DFT results

* Mg4Ag3Tl in P4/mmm, #123: r²SCAN surface energy for the energetically favored orientation and termination 0.31 J m⁻², electron work function for the energetically most favorable surface orientation and termination 3.56 eV
* chalcopyrite AgAlS2 in I-42d: a fit to the RPA's screening (on r²SCAN's bands) range-separation parameter μ 1.27 Å⁻¹
* BaCd2V2O8 in P-3, #147: r²SCAN+U magnetic moment 0.00 Bohr magnetons per atom
* Pb5Zr3Ti2O15 (PZT 60/40) in Cm, #8, C_O center: r²SCAN, against HSE06's band edges photon energy ħω_max at the maximum of the defect emission band 1.30 eV, classical carrier capture barrier ΔEb 0.54 eV